Calculated properties

PBEsol ΔSCF on r2SCAN+rVV10 geometries gives a surface Al atom (bonded to 3 N, and to O of the adsorbate; level with the adsorbate-free surface's top heavy atom; Al-N 1.79 to 1.87 Å, Al-adsorbate O 2.02 Å; one of 2 alike) beside reacted dicobalt hexacarbonyl tert-butylacetylene (rearranged) on bare, unpassivated (101̄0) AlN (coverage 0.59 per nm²) (remark: its lab check passed, but had no case like this; other products may be lower) an Al 2p3/2 binding energy shift relative to the substrate peak of 0.71 eV. HSE06 ΔSCF on r2SCAN+rVV10 geometries predicts that a surface Al atom (bonded to 3 O, and to N of the adsorbate; 0.2 Å below the adsorbate-free surface's top heavy atom) beside intact adsorbed NH3 on pristine surface of amorphous Al₂O₃ (coverage 0.90 per nm²) (remark: one small patch, and a learned potential made the glass) has an Al 2p3/2 binding energy shift relative to the substrate peak of -0.62 eV.